OFR2 run on Hf3ZrN3 in R3m finished: calculated energy gap = 0.0 eV